compound & symmetry & system & theory & mean lattice thermal conductivity at 300 K by the Boltzmann equation in a learned potential [W/(m K)] & lattice thermal conductivity in its best direction at 300 K by the Boltzmann equation in a learned potential [W/(m K)] & lattice thermal conductivity in its worst direction at 300 K by the Boltzmann equation in a learned potential [W/(m K)] & ratio of the best direction's lattice thermal conductivity to the worst's at 300 K by the Boltzmann equation in a learned potential & mean lattice thermal conductivity with one isotope of each element at 300 K by the Boltzmann equation in a learned potential [W/(m K)] & mean width of the phonons, as a share of their frequency, at 300 K by the Boltzmann equation in a learned potential [%] \\
\hline
WLa₆O₁₂ & R3̄ & temperature: 300 & Boltzmann equation in PET-MAD, on a structure that the potential relaxed and DFT didn't & 2.89 & 3.35 & 2.66 & 1.26 & 2.89 & 3.4 \\
Li2PO2N & Cmc21 & temperature: 300 & Boltzmann equation in PET-MAD (on a structure that the potential relaxed and DFT didn't) & 19.30 & 25.10 & 14.1 & 1.78 & 19.50 & 1.0 \\
ZnYPO & R3̄m & temperature: 300 & Boltzmann equation in PET-OMAD (on a structure that the potential relaxed and DFT didn't) & 7.80 & 9.00 & 5.20 & 1.73 & 8.00 & 2.0 \\
BeAs & P2₁/m & temperature: 300 & Boltzmann equation in PET-MAD, on a structure that the potential relaxed and DFT didn't & 27.98 & 52.52 & 11.95 & 4.39 & 27.98 & 0.8 \\
Na2LaYO4 & I-4m2 & temperature: 300 & Boltzmann equation in PET-MAD (on a structure that the potential relaxed and DFT didn't) & 3.70 & 4.10 & 2.80 & 1.46 & 3.70 & 6.1 \\
GaCsOCl₂ & Pbcm & temperature: 300 & Boltzmann equation in PET-MAD, on a structure that the potential relaxed and DFT didn't & 0.78 & 1.45 & 0.44 & 3.34 & 0.79 & 4.9 \\
YZnAlC2 & P3m1 & temperature: 300 & Boltzmann equation in PET-MAD, on a structure that the potential relaxed and DFT didn't & 19.44 & 21.31 & 15.71 & 1.36 & 20.37 & 0.9 \\
LiHgRhF6 & P-31c & temperature: 300 & Boltzmann equation in PET-MAD, on a structure that the potential relaxed and DFT didn't & 2.23 & 2.27 & 2.15 & 1.06 & 2.23 & 5.9 \\
Hg₃AgCsO₄ & P4̄2m & temperature: 300 & Boltzmann equation in PET-MAD, on a structure that the potential relaxed and DFT didn't & 0.50 & 0.54 & 0.41 & 1.30 & 0.50 & 5.0 \\
La₂NICl₂ & Ima2 & temperature: 300 & Boltzmann equation in PET-MAD, on a structure that the potential relaxed and DFT didn't & 0.91 & 1.83 & 0.36 & 5.09 & 0.93 & 5.1 \\
KNaO & P4/nmm & temperature: 300 & Boltzmann equation in PET-MAD (on a structure that the potential relaxed and DFT didn't) & 2.00 & 2.30 & 1.40 & 1.64 & 2.00 & 6.4 \\
CuKTe & P6₃/mmc & temperature: 300 & Boltzmann equation in PET-MAD, on a structure that the potential relaxed and DFT didn't & 2.71 & 3.41 & 1.31 & 2.60 & 2.75 & 2.1 \\
YSiTe₃ & P3̄1m & temperature: 300 & Boltzmann equation in PET-MAD, on a structure that the potential relaxed and DFT didn't & 4.27 & 5.96 & 0.90 & 6.66 & 4.38 & 0.8 \\
TiZn₂SiN₄ & I4̄ & temperature: 300 & Boltzmann equation in PET-MAD, on a structure that the potential relaxed and DFT didn't & 34.94 & 35.92 & 34.45 & 1.04 & 36.90 & 0.7 \\
CrZnO₄ & Cmcm & temperature: 300 & Boltzmann equation in PET-MAD, on a structure that the potential relaxed and DFT didn't & 4.20 & 5.58 & 3.32 & 1.68 & 4.25 & 3.4 \\
Sr₂GeO₄ & P2₁/c & temperature: 300 & Boltzmann equation in PET-MAD, on a structure that the potential relaxed and DFT didn't & 1.97 & 2.40 & 1.58 & 1.52 & 1.98 & 3.3 \\